Computed values

| Crystal | Case | Method | Remark | ²⁷Al isotropic hyperfine coupling constant [MHz] | ²⁷Al dipolar hyperfine coupling b (A_∥ = a_iso + 2b) [MHz] |
|---|---|---|---|---|---|
| AlN | tantalum replacing aluminum, charge +1, spin 1/2, about Cs symmetry, nucleus: Al with 4 N at 1.87 to 1.89 Å, 3.22 Å from the atom with the most spin, mean of 2 alike | PBEsol on HSE06 geometries | the isotropic part lacks core polarization | 9.61 | 1.04 |